Calculated properties

Ba₂H₂BrCl₃ (space group #6)
functional: r2SCAN meta-GGA
volume per atom: 26 Å3/atom

Mo2S3Se (space group Pmc21), sheet, 2 layers
functional: HSE06+D3
remark: doubtful
IP: 6.2 eV

Ti3Sn5O16 (space group C2)
functional: HSE06 hybrid DFT
density ρ: 6.122 g cm⁻³
average nearest-neighbour interatomic distance: 1.939 Å
a: 9.329 Å
b lattice parameter: 11.35 Å
c lattice constant: 6.893 Å
∠(a, c) of the conventional cell: 132.4 deg

Mg₆VZnO₈ (magnesium vanadium zinc oxide) (space group #123)
functional: PBEsol+DMFT
largest lasting magnetic moment of any d shell in the paramagnetic regime: 2.919 μ_B
highest instantaneous on-site magnetic moment of the d electrons: 2.992 μ_B

Sr₃MoO₆ (strontium molybdenum oxide) (space group #148), Sc at the Sr position (Sc_{Sr}), 1 in 12
functional: r2SCAN+D3(BJ)-ATM
remark: doubtful: it includes the strain energy of another functional's geometry
ΔE_sub: -0.6 eV

Sr-Au-Zn-Sn compound SrAuZn₂Sn (space group #107), (100) surface plane, 6.7 Å film
functional: r2SCAN meta-GGA
WF: 3.8 eV

Mg-Mo-Ir compound MgMoIr₂ (space group #123), Pt at the Ir position (Pt_{Ir}), 1 in 16
functional: r2SCAN+SOC
DOS near E_F (about ±0.4 eV): 0.541 states/eV per atom

Ge9Si (space group I-4), neutral H interstitial, 40-atom cell, Si-rich
functional: SOGGA
remark: doubtful: it includes the strain energy of another functional's geometry
formation enthalpy: 1.2 eV

Ag-Al compound Ag₆Al (space group #148), (112̄0) surface plane, 7.6 Å film
functional: r2SCAN meta-GGA
WF: 4.1 eV

Ru-Pt compound Ru₆Pt (space group #164)
functional: HSE06 hybrid DFT
compression modulus: 347 GPa

PNO (space group #9), As at the N position (As_{N}), 6.25% As
functional: LMBJ
calculated largest eigenvalue gap in the neighborhood of the Fermi level: 4.547 eV
calculated energy gap between occupied and unoccupied states: 4.547 eV

RuRh2 (space group P-3m1), (11-20) surface, 5.3 Å film
functional: MS-PBEl
calculated E_gap: 0.0 eV

Mg5BeNiO8 (space group Immm)
functional: HSE12
compression modulus: 165 GPa

CaLa2Te3, (10-10) film, about 12 Å thick ({211} on the underlying cubic axes)
functional: HISS
calculated E_gap: 0.0 eV

Ra₂GeO₄ (space group #139)
functional: HSE06 hybrid DFT
volume per atom: 16 Å3/atom

Zr₃PtRhPdAlIn₂ (space group #6)
functional: DFT-LDA
remark: doubtful: it includes the strain energy of another functional's geometry
E_mix (ref. Zr₃Rh₂PdAlIn₂ and Zr₃Pt₂PdAlIn₂, both Amm2): -7.978 meV per atom

Y-In-Al compound Y₅InAl₂ (space group #69), neutral Y-on-In antisite defect (Y_{In}), 32-atom cell
functional: r2SCAN meta-GGA
DOS near E_F (about ±0.4 eV): 1.076 states/eV per atom

PdAgS₄ (palladium silver sulfide) (space group #13)
functional: r2SCAN meta-GGA
volume per atom: 20 Å3/atom

W₃RhB₃ (tungsten rhodium boride) (space group #63), neutral vacancy on the W sublattice (V_{W}) (15-fold site), 42-atom cell, from the pure elements
functional: PET-OMat-S (machine-learned potential)
formation enthalpy: 2.4 eV

Rb2NaMnH6 (space group P-3m1)
functional: r2SCAN meta-GGA
calculated largest eigenvalue gap in the neighborhood of the Fermi level: 1.184 eV
calculated energy gap between occupied and unoccupied states: 0.629 eV

La-Rh-In compound La₃Rh₂In₃ (space group #189)
functional: SevenNet-0 (machine-learned potential)
volume per atom: 26 Å3/atom

WMo₂CrN₄ (tungsten molybdenum chromium nitride) (space group #187), C at the N position (C_{N}) (next to 3 Mo and 3 W), 1 in 16
functional: r2SCAN+rVV10
DOS near E_F (about ±0.4 eV): 0.502 states/eV per atom

cobalt distannide (space group #140), Sb at the Sn position (Sb_{Sn}), 1 in 16
functional: r2SCAN meta-GGA
DOS near E_F (about ±0.4 eV): 0.490 states/eV per atom

Ti₄SnC₂P (space group #187), Sc at the Ti position (Sc_{Ti}) (site 2 of 2), 1 in 16
functional: DFT (PBEsol)
DOS near E_F (about ±0.4 eV): 0.414 states/eV per atom

BaLa₂Se₃ (barium lanthanum selenide) (space group #164), (101̄0) surface plane, 15.0 Å film
functional: DFT (PBEsol)
calculated E_gap: 0.0 eV

monoclinic wolframite scandium niobate, Ru at the Sc position (Ru_{Sc}), 1 in 4
functional: PET-OMat-S+D3(BJ) (machine-learned potential)
ΔE_sub: 7.9 eV

In₅Bi₂Te (indium bismuth telluride) (space group #42), neutral vacancy on the In sublattice (V_{In}) (next to 4 In and 1 Te), 32-atom cell
functional: r2SCAN+SOC
DOS near E_F (about ±0.4 eV): 0.403 states/eV per atom

Ta-Co compound Ta₂Co (space group #140), In at the Ta position (In_{Ta}), 1 in 16
functional: r2SCAN meta-GGA
a: 6.091 Å
c lattice constant: 4.982 Å
avg. dopant–NN distance (15 neighbors): 3.006 Å
change in cell volume per atom: 0.721 %

Cd2SnO4 (space group Pbam), Ru substituting for Sn, 1 in 4
functional: r2SCAN meta-GGA
remark: doubtful: differences from other cells or methods may come from unequal k-meshes, smearings or other settings
largest local spin magnetic moment μ_spin: 1.297 μ_B

Rb₂K₂OBr₂(001) (space group #139), 8.6 Å film
functional: r2SCAN+D4
electron affinity: 0.8 eV

Ba2Zn2PAsO (space group Cm)
functional: SevenNet-l3i5 (machine-learned potential)
compression modulus: 44 GPa

TiVMo₂N₄ (titanium vanadium molybdenum nitride) (space group #187), (112̄0) surface plane, 7.0 Å film
functional: r2SCAN+SOC
calculated E_gap: 0.0 eV